Calculations on YFe2GeP (I4mm, tetragonal) with SevenNet-0 (machine-learned potential) yield an E_form of -0.77 eV per atom.

With TM, we obtain for intermetallic ZrPtNi2Pd2 (Imm2, orthorhombic) an E_form of -0.44 eV per atom.

With PET-OMat-S+D3(BJ) (machine-learned potential), we obtain for ScCuSSe (C2/m, monoclinic) an E_form of -1.25 eV per atom.

With OFR2, we obtain for Ta6C5N (Amm2) (remark: doubtful: it includes the strain energy of another functional's geometry) an E_form of -0.44 eV per atom.

With vdW-DF-cx, we obtain for intermetallic W3Cr (Fm-3m, cubic) (remark: doubtful: it includes the strain energy of another functional's geometry) an E_form of 0.06 eV per atom.

With HSE, we obtain for Mg2GeO4 (Pbam) an E_form of -2.34 eV per atom.

Calculations on ZrSi3S8 (P-3m1, trigonal) with rVV10 yield an E_form of -0.77 eV per atom.

With MS2, we obtain for calcium lead molybdenum oxide (CaPbMo2O8) (I-4, tetragonal) (remark: doubtful: it includes the strain energy of another functional's geometry) an E_form of -2.15 eV per atom.